Computed values

When a Ga atom (bonded to 4 O; 3.61 Å from the defect) at an O vacancy holding two H (charge 0; as two H on metals; the missing O was bonded to 2 In and 1 Zn; nearest metals In at 2.1 Å, In at 2.5 Å, Zn at 2.5 Å, Zn at 2.6 Å and Zn at 3.7 Å) in amorphous InGaZnO4 of low density (4.75 g/cm³) is calculated with HSE06 on r²SCAN geometries (remark: such values missed their lab check; a learned potential made the glass), the quadrupole coupling C_Q of ⁷¹Ga is -14.6 MHz.